DFT-r2SCAN run on ZnMg4O5 (R3m) finished: calculated smallest direct gap = 2.705 eV
DFT-PBEsol run on Y2ScRh3Ni6 (C2/m) finished: DOS within ~0.4 eV of EF = 1.111 states/eV per atom, spin polarisation near the Fermi level = -17.62 %, G_Hill = 63.81 GPa, Hill Young's modulus EH = 168.7 GPa, highest Γ-point phonon frequency of the simulation cell = 267.6 cm-1, largest local magnetic moment (spin contribution) = 0.345 μ_B
MS2 run on β-cristobalite silica (I-42d), (001) in-plane biaxial strain of -0.8% finished: E(ε) − E(0) = 0.482 meV per atom, average in-plane stress (tensile positive) = -0.297 GPa
PBEsol+DMFT run on MoW2Ta (Immm) finished: largest persistent d-electron local moment in the paramagnet = 0.068 μ_B, highest instantaneous on-site magnetic moment of the d electrons = 1.710 μ_B, QP mass enhancement = 1.018
HISS run on NbTiSSe3 (P3m1) finished: calculated energy gap = 0.0 eV
mBEEF run on Si7C (Pmm2), -1.2% [010] uniaxial strain finished: E(ε) − E(0) = 1.749 meV per atom, applied uniaxial stress (σ > 0 for tension) = -2.704 GPa
DFT-HSE06 run on GaIn2La3 (P-3m1), ε = +1.5% along [11-20], all other strain components zero finished: DOS within ~0.2 eV of EF = 0.344 states/eV per atom, E(ε) − E(0) = 2.038 meV per atom, applied uniaxial stress (σ > 0 for tension) = 1.388 GPa
OFR2 run on Rb2AgRhF6 (Fm-3m) finished: volume per atom = 16 Å^3/atom